1. monoclinic HfO2 (space group #14), complex of nitrogen replacing oxygen and the oxygen vacancy, on the O site with 4 Hf neighbours at a mean 2.20 Å and the O site with 4 Hf neighbours at a mean 2.20 Å, net spin 0 μB at charge -1 and 1 μB at charge -2, in a metastable form at charge -2: DFT (r2SCAN) (remark: the pair isn't bound at some charges; one charge would lose its carrier to a band; from an extrapolated curve; such values missed their lab check) lattice relaxation energy in charge state -2, starting from the relaxed structure of charge state -1 0.56 eV, S (q = -2, from the q = -1 geometry) 14
2. alpha-quartz SiO2 (space group P3221), Sn on Si's site next to interstitial H, net spin 0 μB at charge +1 and 1 μB at charge 0: hybrid DFT (HSE06) (remark: such values missed their lab check) lattice relaxation energy in charge state +1, starting from the relaxed structure of charge state 0 2.11 eV, S (q = +1, from the q = 0 geometry) 91, effective mode energy in charge state +1, one-dimensional +1/0 configuration coordinate 20 meV, lattice relaxation energy in charge state 0, starting from the relaxed structure of charge state +1 1.87 eV, S (q = 0, from the q = +1 geometry) 67, effective mode energy in charge state 0, one-dimensional +1/0 configuration coordinate 24 meV
3. ordered Hf0.5Zr0.5O2 (space group #7), complex of aluminum replacing zirconium and hydrogen in an interstitial position, net spin 1 μB at charge -1 and 0 μB at charge -2, in a metastable form at charge -1: DD-r2SCAN (remark: one charge is never the lowest (negative U); such values missed their lab check) lattice relaxation energy in charge state -1, starting from the relaxed structure of charge state -2 1.94 eV, S (q = -1, from the q = -2 geometry) 70, effective mode energy in charge state -1, one-dimensional -1/-2 configuration coordinate 25 meV, lattice relaxation energy in charge state -2, starting from the relaxed structure of charge state -1 2.48 eV, S (q = -2, from the q = -1 geometry) 75, effective mode energy in charge state -2, one-dimensional -1/-2 configuration coordinate 31 meV
4. monoclinic ZrO2, antimony replacing zirconium, net spin 1 μB at charge 0 and 0 μB at charge -1: DFT (r2SCAN) (remark: one charge is never the lowest (negative U); such values missed their lab check) lattice relaxation energy in charge state 0, starting from the relaxed structure of charge state -1 1.01 eV, S (q = 0, from the q = -1 geometry) 21, effective mode energy in charge state 0, one-dimensional 0/-1 configuration coordinate 40 meV, lattice relaxation energy in charge state -1, starting from the relaxed structure of charge state 0 1.05 eV, S (q = -1, from the q = 0 geometry) 23, effective mode energy in charge state -1, one-dimensional 0/-1 configuration coordinate 39 meV